Calculated properties

With transition-state theory on optB88-vdW//r2SCAN+rVV10, we obtain for the reaction O-H* + SiH3(NiPr2) → O-SiH3* + HNiPr2 (SiH3(NiPr2) = (diisopropylamino)silane) on methylated amorphous SiO2 with 2.8 Si-CH3/nm² and 1.4 OH/nm² (model of SiOCH) (in-plane cell area 1.45 nm², pressure of the gas 10 Pa) (remark: r2SCAN+rVV10 missed its lab check on sticking probabilities; one patch of a glass that a learned potential made; the slab may have a lower form) an Arrhenius activation energy at 250 °C, relative to the adsorbed state of 0.32 eV, a log10(k/s⁻¹) from the adsorbed state at 250 °C of 8.7, a decadic logarithm of the reverse reaction rate constant, k in s⁻¹, at 250 °C of 4.3 and a log10 of the reactive sticking coefficient at 250 °C of -1.8.

With scalar-relativistic r2SCAN, we obtain for an isolated pair of neutral Ca and Cd atoms (lowest electronic state found, spin-unrestricted) an expectation value of the total spin-squared operator S² at r = 3.25 Å of 0.00.

Calculations on the reaction Ti-O + H2O → Ti-OH + H-O of one molecule with one Ti-O bond in TiO2 (amorphous) (in the absence of the molecule, at one typical unreacted 2.02 Å bond, where the Ti to be attacked has 6 O ligands and the leaving O binds 3 Ti at 101° and 138° to that bond) with r2SCAN+rVV10 (remark: a learned potential made the glass) yield a net Bader charge of the titanium atom under attack of 2.34 e and a partial charge (Bader) on the leaving O of -1.18 e.

With r2SCAN on HSE06 geometries, we obtain for Al replacing Hf (Al_Hf) in hafnium oxide (HfO2) (Pca2_1) (charge +1, spin 1, about C1 symmetry, nucleus: O with 1 Al at 1.94 Å and 3 Hf at 2.14 to 2.39 Å, 2.68 Å from the atom with the most spin) (remark: a lower, rearranged state exists; the electron may be partly the host's own; the sign means little, as η is near 1) a ¹⁷O quadrupole coupling constant of -1.05 MHz.